Crystal  Symmetry  System  Theory  Remark  Average electron effective mass [m₀]
Cd2MgSSe2  Imm2  -  DFT (PBEsol)  -  0.11
In2BiYO6  P-6m2  -  r2SCAN meta-GGA  -  0.50
SnPb4S4Te  I4mm  uniaxial strain ∥ [100]: -0.5%  r2SCAN meta-GGA  -  0.22
Mo2WS3Se3  Cm  -  GFN1-xTB (tight binding)  doubtful: it relaxed to a cell whose proportions differ from the given one's by over 8%  1.01
Mg3Cd2HgTe6  Cm  +3% uniaxial strain along [100], other dimensions held  r2SCAN meta-GGA  -  0.14
C26H18N4Ni  Cmc2_1  external pressure of 6 GPa  r2SCAN meta-GGA  -  1.76
Zn5MgSe6  P3m1  at the lattice parameters of MgZn5S6  GLLB-SC  -  0.16
BiHgSrNa  F-43m  -4.5% biaxial strain parallel to (001), zero out-of-plane strain  PBEsol+D3(BJ)  doubtful: the gap is so narrow that the bands may be inverted  0.22
Ga3Mg3Si2SbO14  P321  -  r2SCAN meta-GGA  -  0.39
TiSnO3  I4/m  -  TPSS  -  1.05
SnTi2Hf2S10  C2/m  (100) plane strained biaxially by +2.4%  r²SCAN+D3(BJ)  -  0.80
SnS2O8  C2/m  external pressure of 3 GPa  DFT-LDA  -  0.74